Computed values

With DFT-HSE06, we obtain for Ag2BeI4 (I-42m, no. 121) a theoretical widest gap near the Fermi level of 3.593 eV and a theoretical gap between filled and empty levels of 3.593 eV.
Calculations on substitutional Se on the B site in YNi<sub>3</sub>AuB (P-31m, No. 162) (1/6 substitution) with DFT-HSE06 yield a substitution energy of 1.1 eV.
Calculations on SrRuFeO6 (P312) with DFT-PBEsol (remark: doubtful) yield a largest spin moment on one atom of 1.721 μB.
With DFT (LDA), we obtain for a (100) slab of Ti<sub>3</sub>CuGa<sub>3</sub> (C2/m, No. 12) (9.8 Å thick layer) a density of states within about 0.2 eV of the Fermi level of 0.990 states/eV per atom.